First-principles data

## thallium monoselenide (R-3m)
DFT (r2SCAN) results
theoretical density: 8.41 g cm⁻³
formation energy with respect to competing phases: 41 meV per atom
atomization energy per atom: 2.64 eV per atom
density of states at the Fermi level: 0.18 per eV per atom
observed: TlSe (tetragonal, I4/mcm): density = 8.15 g/cm³

## Rh2BeAl (P4/mmm)
DFT (r2SCAN) results
theoretical density: 8.45 g cm⁻³
formation energy with respect to competing phases: -12 meV per atom
atomization energy per atom: 5.50 eV per atom
density of states at the Fermi level: 0.22 per eV per atom

## NaFe2O3 (P-3m1)
r2SCAN+rVV10 results
theoretical density: 4.96 g cm⁻³
formation energy with respect to competing phases: 49 meV per atom
atomization energy per atom: 4.90 eV per atom
density of states at the Fermi level: 0.25 per eV per atom

## Li3CaMg2N3 (P63/mmc)
DFT (r2SCAN) results
theoretical density: 2.55 g cm⁻³
formation energy with respect to competing phases: 59 meV per atom
atomization energy per atom: 3.45 eV per atom

## ThZr2I6 (P63/mcm)
r2SCAN+rVV10 results
theoretical density: 6.52 g cm⁻³
formation energy with respect to competing phases: 55 meV per atom
atomization energy per atom: 4.08 eV per atom

## Ba2RhZn3 (P63/mmc)
DFT (r2SCAN) results
theoretical density: 6.46 g cm⁻³
formation energy with respect to competing phases: 51 meV per atom
atomization energy per atom: 2.61 eV per atom
density of states at the Fermi level: 0.59 per eV per atom

## RbScCrF6 (P4mm)
r2SCAN+U results
theoretical density: 3.35 g cm⁻³
formation energy with respect to competing phases: 59 meV per atom

## Li5BO4 (Pbca)
r2SCAN+rVV10 results
theoretical density: 2.32 g cm⁻³
formation energy with respect to competing phases: 52 meV per atom
atomization energy per atom: 4.84 eV per atom